We ran PBE0-D3(BJ)//ωB97X-D3(BJ) on the unimolecular decomposition of GaHI<sub>2</sub>(g) to GaI<sub>2</sub>(g) and H(g) (remark: not checked against measurements) and found that its bond dissociation energy at 0 K is 2.89 eV. When the gas-phase dissociation GeH2Me2 → GeHMe2 + H is calculated with CCSD(T)//ωB97X-D3(BJ) (remark: not checked against measurements), the bond dissociation energy at 0 K is 3.65 eV. We ran B2GP-PLYP-D3(BJ)//ωB97X-D3(BJ) on the gas-phase dissociation TiCpBr2 → TiBr2 + Cp (remark: not checked against measurements) and found that its bond dissociation energy at 0 K is 4.15 eV. When the unimolecular decomposition of AlHBr(g) to AlH(g) and Br(g) is calculated with PBE0-D3(BJ)//ωB97X-D3(BJ) (remark: not checked against measurements), the bond dissociation energy at 0 K is 3.12 eV. When the unimolecular decomposition of SiCl(NH<sub>2</sub>)<sub>3</sub>(g) to Si(NH<sub>2</sub>)<sub>3</sub>(g) and Cl(g) is calculated with B2GP-PLYP-D3(BJ)//ωB97X-D3(BJ) (remark: not checked against measurements), the bond dissociation energy at 0 K is 5.05 eV. We ran PBE0-D3(BJ)//ωB97X-D3(BJ) on the unimolecular decomposition of CF<sub>3</sub>CH<sub>2</sub>I(g) to CF<sub>3</sub>CH<sub>2</sub>(g) and I(g) (parent molecule: 1,1,1-trifluoro-2-iodoethane) (remark: not checked against measurements) and found that its bond dissociation energy at 0 K is 2.28 eV. We ran CCSD(T)//ωB97X-D3(BJ) on the gas-phase dissociation SiMe2F2 → SiMe2F + F (remark: not checked against measurements) and found that its bond dissociation energy at 0 K is 7.06 eV. When the unimolecular decomposition of Ta(O)H<sub>2</sub>(g) to Ta(O)H(g) and H(g) is calculated with r2SCAN-D4//ωB97X-D3(BJ) (remark: not checked against measurements; a ground state's spin is unsure), the bond dissociation energy at 0 K is 3.22 eV. We ran B2GP-PLYP-D3(BJ)//ωB97X-D3(BJ) on the unimolecular decomposition of Si(SiCl<sub>3</sub>)Cl<sub>2</sub>(g) to Si(SiCl<sub>3</sub>)Cl(g) and Cl(g) (remark: not checked against measurements) and found that its bond dissociation energy at 0 K is 3.46 eV. When the gas-phase dissociation SnH3(NCO) → SnH2(NCO) + H is calculated with r2SCAN-D4//ωB97X-D3(BJ) (remark: not checked against measurements), the bond dissociation energy at 0 K is 3.02 eV. We ran r2SCAN-D4//ωB97X-D3(BJ) on the gas-phase dissociation n-C3F7I → CF2ICF2 + CF3 (parent molecule: heptafluoro-1-iodopropane) (remark: not checked against measurements) and found that its bond dissociation energy at 0 K is 3.46 eV. We ran PBE0-D3(BJ)//ωB97X-D3(BJ) on the unimolecular decomposition of SbO(OH)(g) to Sb(OH)(g) and O(g) (remark: not checked against measurements) and found that its bond dissociation energy at 0 K is 4.61 eV. When the gas-phase dissociation In(vinyl)2 → In(vinyl) + C2H3 is calculated with CCSD(T)//ωB97X-D3(BJ) (remark: not checked against measurements), the bond dissociation energy at 0 K is 1.35 eV. When the gas-phase dissociation GaMe3(C2H4) → GaMe2(C2H4) + CH3 is calculated with CCSD(T)//ωB97X-D3(BJ) (remark: not checked against measurements), the bond dissociation energy at 0 K is 2.78 eV. We ran PBE0-D3(BJ)//ωB97X-D3(BJ) on the unimolecular decomposition of BF(OH)<sub>2</sub>(g) to B(OH)<sub>2</sub>(g) and F(g) (remark: not checked against measurements) and found that its bond dissociation energy at 0 K is 7.03 eV. We ran r2SCAN-D4//ωB97X-D3(BJ) on the gas-phase dissociation SbH2(NHMe) → SbH(NHMe) + H (remark: not checked against measurements) and found that its bond dissociation energy at 0 K is 2.59 eV. We ran B2GP-PLYP-D3(BJ)//ωB97X-D3(BJ) on the reaction GaCl(OH<sub>2</sub>)(g) → GaCl(g) + H<sub>2</sub>O(g) (remark: not checked against measurements) and found that its bond dissociation energy at 0 K is 0.29 eV. When the gas-phase dissociation GeH2(OMe)2 → GeH(OMe)2 + H is calculated with B2GP-PLYP-D3(BJ)//ωB97X-D3(BJ) (remark: not checked against measurements), the bond dissociation energy at 0 K is 3.45 eV. When the gas-phase dissociation GeH(OH)2 → GeH(OH) + OH is calculated with ωB97M-V//ωB97X-D3(BJ) (remark: not checked against measurements), the bond dissociation energy at 0 K is 2.67 eV. When the gas-phase dissociation GeF4(NMe3) → GeF3(NMe3) + F is calculated with PBE0-D3(BJ)//ωB97X-D3(BJ) (remark: not checked against measurements), the bond dissociation energy at 0 K is 5.06 eV. We ran B2GP-PLYP-D3(BJ)//ωB97X-D3(BJ) on the gas-phase dissociation TiF3(NH3) → TiF2(NH3) + F (remark: not checked against measurements) and found that its bond dissociation energy at 0 K is 6.14 eV. We ran B2GP-PLYP-D3(BJ)//ωB97X-D3(BJ) on the gas-phase dissociation GeCl3(OMe) → GeCl3 + OCH3 (remark: not checked against measurements) and found that its bond dissociation energy at 0 K is 3.70 eV. When the gas-phase dissociation GeCl(NMe2)2 → Ge(NMe2)2 + Cl is calculated with r2SCAN-D4//ωB97X-D3(BJ) (remark: not checked against measurements), the bond dissociation energy at 0 K is 2.43 eV. When the reaction C<sub>3</sub>F<sub>6</sub>(g) → C<sub>2</sub>F<sub>3</sub>(g) + CF<sub>3</sub>(g) (parent molecule: hexafluoropropene) is calculated with PBE0-D3(BJ)//ωB97X-D3(BJ) (remark: not checked against measurements), the bond dissociation energy at 0 K is 4.51 eV. We ran ωB97M-V//ωB97X-D3(BJ) on the gas-phase dissociation AlMe(NHtBu) → AlMe + NHtBu (remark: not checked against measurements) and found that its bond dissociation energy at 0 K is 2.55 eV. When the gas-phase dissociation W(CO)4(CNMe) → W(CO)3(CNMe) + CO (CNMe: methyl isocyanide) is calculated with r2SCAN-D4//ωB97X-D3(BJ) (remark: not checked against measurements), the bond dissociation energy at 0 K is 2.09 eV. We ran B2GP-PLYP-D3(BJ)//ωB97X-D3(BJ) on the unimolecular decomposition of SeO<sub>2</sub>F<sub>2</sub>(g) to SeO<sub>2</sub>F(g) and F(g) (remark: not checked against measurements) and found that its bond dissociation energy at 0 K is 3.31 eV. We ran CCSD(T)//ωB97X-D3(BJ) on the gas-phase dissociation GaH(OEt) → Ga(OEt) + H (remark: not checked against measurements) and found that its bond dissociation energy at 0 K is 1.02 eV. When the unimolecular decomposition of SeS<sub>2</sub>(g) to SeS(g) and S(g) is calculated with CCSD(T)//ωB97X-D3(BJ) (remark: not checked against measurements), the bond dissociation energy at 0 K is 2.32 eV. When the gas-phase dissociation Cp → C5H4 (SMILES [C]1C=CC=C1) + H (parent molecule: cyclopentadienyl radical) is calculated with PBE0-D3(BJ)//ωB97X-D3(BJ) (remark: not checked against measurements), the bond dissociation energy at 0 K is 4.70 eV. We ran PBE0-D3(BJ)//ωB97X-D3(BJ) on the reaction Ni(CO)<sub>2</sub>(g) → Ni(CO)(g) + CO(g) (remark: not checked against measurements) and found that its bond dissociation energy at 0 K is 1.95 eV. We ran PBE0-D3(BJ)//ωB97X-D3(BJ) on the gas-phase dissociation SnCl3(SMe) → SnCl3 + SMe (remark: not checked against measurements) and found that its bond dissociation energy at 0 K is 2.67 eV.